Simulation summary

fluorine incorporated in place of oxygen in a low-density amorphous InGaZnO4 network (mass density 5.24 g/cm³), at an O site originally bonded to Zn at 1.86 Å, Zn at 1.89 Å, In at 2.05 Å
functional: HSE06
remark: a learned potential made the glass; not checked against measurements; one site in one model
ΔE_rxn of O vacancy filling (½F2 reference, charge 0 → +1, EF = EC, negative when favored): -4.12 eV
ΔE_rxn of O vacancy filling (½F2 reference, charge +2 → +1, EF = EC, negative when favored): -4.65 eV